* hexagonal chromium mononitride (P-6m2), +1.12% shear strain between [1-100] and [11-20]: PBE mean distance to the nearest neighbour 2.015 Å, shortest distance from N to its first shell of neighbours 2.015 Å, longest distance from N to its first shell of neighbours 2.025 Å
* HfZrSiGe (Pm), -2% biaxial strain in the (001) plane: LAK density of states within about 0.2 eV of the Fermi level 0.276 states/eV per atom
* trigonal WMoAl10 (P312): PBE volume 15 Å³ per atom
* triclinic Mn3OF5 (P-1): PBEsol (remark: not the ground state) magnetic moment 1.6 μB per atom
* monoclinic MgGeO2 (C2/m), at 5 GPa: LDA (remark: doubtful: the k-points may have missed a band edge, or a crossing of bands) electron effective mass 0.50 electron masses
* trigonal LaSbIn2O6 (P-3m1): MACE-MPA-0+D3(BJ) (machine-learned potential) lowest optical phonon at the zone centre (negative if imaginary) -138.1 cm⁻¹
* InScN2 (Pna21), +1.2% uniaxial strain along [100]: PET-OMAD-S (machine-learned potential) volume 15 Å³ per atom
* trigonal Hg6SSe2Te3 (P3m1): Stillinger-Weber (force field) volume 30 Å³ per atom